First-principles data

compound, space group, case, theory, remark, result
amorphous Si3N4 with surface densities of 4.3 NH2 and 4.3 NH per nm², -, "reaction [C2H3O2]* + MoO2Br2 → Br* + [C2H3O2]MoO2Br at a full inhibitor layer of acetic acid (bound by AcOH + NH2* → C2H3O2* + NH3; 4.3 per nm²), 1.16 nm² surface unit cell", HSE06-D3(BJ)//r2SCAN+rVV10, "not checked against measurements; from a constrained structure, not a true saddle; its edge-sharing tetrahedra may be unusually reactive; one patch of a glass that a learned potential made; the slab has a lower form", E_TS − E(separated reactants) 1.31 eV; activation energy E_a referenced to the adsorbed state 2.46 eV
Cu-doped Σ3 (111)[1-10] coherent twin grain boundary of fcc Ir, -, "solute in place of Ir, solute density per area 5.21 nm⁻²", PBEsol+SOC + Landauer transport, the same calculation in r2SCAN missed its lab check on pure metals' clean boundaries; may not be converged, ΔRA relative to the clean boundary 0.418 fΩ m²; Sharvin-corrected specific resistance 0.556 fΩ m²; mean probability of electron backscattering at the interface 50.3 %; Landauer–Büttiker conductance per unit area 0.9044 ×10¹⁵ S/m²
aqueous-phase reaction of HF with SiF3-SiH3 (Si cluster model) that breaks the Si-Si bond, -, "3 extra explicit H2O, [etchant] = 1 M, associative pathway", PBE0-D3(BJ)/SMD//B3LYP-D4, this method missed its lab check, "G_rel of the reactant complex (RC) at 25 °C, with the infinitely separated reactants set to zero 28.3 kJ mol⁻¹; first transition-state Gibbs energy referenced to infinitely separated reactants (silicon–fluorine bond formation and 2 hydrogen transfers, 25 °C) 31.9 kJ mol⁻¹; G(adduct intermediate) − G(separated reactants) at 25 °C 12.0 kJ mol⁻¹; Gibbs energy of the second transition state relative to the separated reactants (Si-O forms, Si-Si breaks and H transfer, 25 °C) 106.4 kJ/mol; Gibbs free energy of the product complex relative to the separated reactants at 25 °C -83.5 kJ mol⁻¹"
"Ti,C-codoped wurtzite Al0.67Sc0.33N with 8.33% of the cation sites occupied by Ti and 8.33% of the anion sites by C", -, "zero stress, one Al28Sc16Ti4C4N44 special quasirandom structure (SQS), single-domain", HSE06, the same calculation in r2SCAN+rVV10 missed its lab check, "d33 32.1 pm/V; d31 -11.0 pm/V; d15 -1.5 pm/V; thin-film piezoelectric coefficient d33,f along c, substrate-clamped 15.87 pm/V"
a regular Zn-O bond near the interface of amorphous SiO2 on amorphous InGaZnO4, -, "0.6 Å into the amorphous SiO2 from interface 1, total charge 0, reaction: among the atoms of Zn-O + NH3, a step that breaks In-O, In-O, Zn-O, Zn-O, Zn-O, Si-N and N-H and forms In-O, Zn-N, Zn-O, Zn-N and O-H", r2SCAN+rVV10 + transition-state theory with a kT/h prefactor, one path at one site in one model; a more direct path may be much lower; may include a change elsewhere in the stack; not checked against measurements, "base-10 logarithm of the zero-point-corrected forward rate in s⁻¹ at 125 °C -37.4; base-10 logarithm of the zero-point-corrected forward rate in s⁻¹ at 400 °C -16.6; log10 k_−1 (k_−1 in s⁻¹, reverse step, ZPE-corrected) at 125 °C -8.6; log10 k_−1 (k_−1 in s⁻¹, reverse step, ZPE-corrected) at 400 °C 0.4"
third transition state in the aqueous oxidation of the Ge-Si bond of Ge(SiH3)(OH)2-SiH3 (a cluster model of SiGe) by H2O2, -, "1 further explicit water, etchant at 1 mol/L, multistep oxidation; at this point: Ge-O forms, O-O breaks and 2 H transfers", ωB97M-V/SMD//B3LYP-D4, -, IAO-derived charge of the germanium center 0.46 e; IAO atomic charge on the departing Si atom 1.02 e; forming-bond Ge–O Wiberg index 0.15
amorphous Ga2O3, -, O atom (of those within 4 Å) whose 1s level changes most at interstitial H (charge -1), HSE06 ΔSCF on r2SCAN geometries, "not checked against measurements; a learned potential made the glass; without the cell's charged background, about 0.2 eV higher per unit of positive charge; some sites aren't minima in HSE06; some sites include a lasting rearrangement of the glass; most sites probably have a lower form", "O 1s ⟨ΔE_b⟩ over 16 sites (zero at the mean O binding energy of the film without defects) -0.39 eV; shift in O 1s core-electron binding energy (ΔCEBE) from the O average of the film without defects, minimum of 16 sites -1.44 eV; O 1s core-level binding energy shift relative to the O average in the defect-free film (maximum over 16 sites) 0.60 eV"
Al2SiO5 in the amorphous state, -, over 5 realizations of a 112-atom cell, PBE0-D3(BJ) on r2SCAN+rVV10 geometries, a learned potential made the glass, "calculated median E_g(Γ), incl. tail states 6.47 eV"
gas-phase dissociation Sb(vinyl)Cl2⁺ → SbCl2⁺ + C2H3, -, -, ωB97M-V//ωB97X-D3(BJ), not checked against measurements, energy of dissociation at 0 K 1.86 eV
gaseous Pt(PMe3)3, -, -, PBE0-D3(BJ), -, dipole moment μ 0.22 D; ε_HOMO -4.67 eV; calculated H-L gap 4.17 eV; zero point energy 898.5 kJ mol⁻¹; standard molar entropy at 298 K 681 J/(mol K); calculated harmonic wavenumber of the strongest IR absorption band 948 cm⁻¹
loss of Cl⁺ from gas-phase RuOCl2⁺ leaving neutral RuOCl, -, -, ωB97M-V//ωB97X-D3(BJ), not checked against measurements; a ground state's spin is unsure, energy of dissociation at 0 K 6.47 eV
cubic cobalt monosilicide (CoSi), P213, "randomly distributed substitutional C on Si sites, Si-site fraction 24%, overall site fraction 12.0/100, no phonons, direction-averaged", PBEsol + Kubo-Greenwood, "not checked against measurements; unreliable and perhaps mostly an artifact, as the method gives even the perfect crystal a sizable resistivity; the host has few or slow carriers, so it may be off severalfold; many defects may have changed form on relaxing; not fully relaxed", ρ_res 411 μΩ cm; ρ_res/c (c = defect concentration) 34 μΩ cm per % of sites
neutral K atom interacting with a neutral V atom in vacuum, -, "zero of energy at infinitely separated atoms, lowest electronic state obtained", scalar-relativistic r2SCAN, not checked against measurements, interatomic potential at 0.2 Å 8404.8 eV; interatomic potential at 0.25 Å 5325.0 eV; interatomic potential at 0.3 Å 3496.2 eV; interatomic potential at 0.35 Å 2384.7 eV; interatomic potential at 0.4 Å 1670.5 eV; interatomic potential at 0.45 Å 1203.7 eV
Al3Lu, Pm-3m, Al on Lu's site paired with one Lu vacancy, RPBE, the same calculation in r2SCAN missed its lab check on diffusion in compounds, effective formation energy at 300 °C and exact stoichiometry 2.45 eV
adsorbate-free Pt(111), -, "one impact of a neutral 6.8 eV Xe atom, incident at 30° from the normal, on a line that passes 0.53 Å from Pt at the top and 0.58 Å from Pt 2.3 Å below the top, slab at 0 K, depths below the host's highest atom, negative above it", r2SCAN molecular dynamics, "one trajectory, not a mean", change in potential energy ΔU at t = 1.3 fs -0.06 eV; change in potential energy ΔU at t = 24 fs -0.11 eV; change in potential energy ΔU at t = 44.4 fs -0.09 eV; change in potential energy ΔU at t = 65 fs 0.24 eV; change in potential energy ΔU at t = 86.6 fs 1.60 eV; change in potential energy ΔU at t = 107.6 fs 4.30 eV
one Pd atom on a free-standing trigonal-prismatic (1H) MoTe2 monolayer missing one Te atom from its upper face, -, -, RPBE on r2SCAN+rVV10 geometries, the same calculation in r2SCAN+rVV10 missed its lab check, "binding energy at the most stable site, relative to the free atom (positive = bound) 3.46 eV; transition-state energy relative to the isolated atom, for passage through the sheet -0.28 eV; most favourable site energy, adatom on the perfect sheet taken as zero -1.70 eV; transition-state energy for passing through the sheet, relative to an adatom on the pristine sheet 1.47 eV"
CH4* → CH3* + H* on the Si-terminated Mo5Si3(110) surface, -, -, harmonic transition-state theory on rev-vdW-DF2, this method missed its lab check on barriers, "log10(k_f/s⁻¹) at 200 °C -0.3; log10(k_f/s⁻¹) at 300 °C 1.3; log10(k_f/s⁻¹) at 400 °C 2.5; log10 k_b (s⁻¹ per site, unit coverages) at 300 °C 1.5; log10 of the reactive sticking coefficient at 300 °C -9.9"
the reaction BHN(C(CH3)(NCH3))(CH3)* → BN(C(CH3)(NCH3))(CH3)* + H* on Co(0001), -, -, rev-vdW-DF2, -, "d_TS(B-H), breaking bond 1.71 Å; magnitude of the imaginary frequency at the transition state in the rigid-slab approximation 449 cm⁻¹; net QTAIM charge on the adsorbate in the transition state -0.16 e"
the reaction CH3CHCH* → CH3CCH* + H* on Ru/Si-terminated CsCl-type RuSi(110), -, -, RPBE//rev-vdW-DF2, -, E_a from the adsorbed reactant 0.84 eV
Mo(110) (clean surface), -, "reaction C6H17N2Si* + H2O → SiMe2(NMe2)2 + OH* at a full inhibitor layer of bis(dimethylamino)dimethylsilane (bound by SiMe2(NMe2)2 → SiC6H17N2* + ½ H2; 2.0 per nm²), 1.54 nm² surface unit cell", rev-vdW-DF2//r2SCAN+rVV10, r2SCAN+rVV10 missed its lab check on layers' densities and losses, E_TS − E(separated reactants) 0.36 eV
clean NiAl(110) vs. a-SiO2 with 4.1 OH/nm², -, "initial uptake of HfCl4 with no inhibitor, precursor supplied at 10 Pa", transition-state theory on rev-vdW-DF2//r2SCAN+rVV10 (no better than guessing on published processes), "this method missed its lab check on sticking probabilities; first steps on ideal surfaces, not a film's selectivity; one patch of a glass that a learned potential made; the limits are for a further step that takes 1 s or no time; the slab has a lower form; this approach missed its lab check on selectivity; uptake on NiAl(110) may be too high", "lower end of the estimated range of log10 of the NiAl(110) versus SiO2 uptake-rate ratio at 150 °C -5.7; lower end of the estimated range of log10 of the NiAl(110) versus SiO2 uptake-rate ratio at 250 °C -7.3; lower end of the estimated range of log10 of the NiAl(110) versus SiO2 uptake-rate ratio at 350 °C -8.1; log10 of the NiAl(110)/SiO2 uptake rate ratio, upper limit, at 150 °C 0.1; log10 of the NiAl(110)/SiO2 uptake rate ratio, upper limit, at 250 °C 0.4; log10 of the NiAl(110)/SiO2 uptake rate ratio, upper limit, at 350 °C 1.0"
twin boundary on the (41-51) plane of WC-structure WC, -, -, GGA-PBEsol, not checked against measurements, work of separation into two free surfaces 4.65 J/m2
elementary step AlH(CH3)2* → AlH(CH3)* + CH3* on IrAl(110) with mixed Al/Ir termination, -, -, r2SCAN+rVV10//rev-vdW-DF2, this method puts whole depositions too far uphill; a bond is so stretched that an adsorbate may be little more than its pieces, ΔE of reaction with adsorbates at infinite separation -0.43 eV
interstitial tungsten embedded within a suspended 2H-phase WSe2 monolayer subjected to 2% equibiaxial tension, -, -, dielectric-dependent range-separated hybrid r2SCAN, the same atoms are lower as another defect; such values missed their lab check, trap level E_t − E_v (0/+) 0.80 eV; trap depth E_c − E_t (0/+) 1.49 eV; vacuum-referenced (+1/0) charge transition level -5.05 eV; trap level E_t − E_v (-/0) 2.00 eV; trap depth E_c − E_t (-/0) 0.29 eV; vacuum-referenced (0/-1) charge transition level -3.85 eV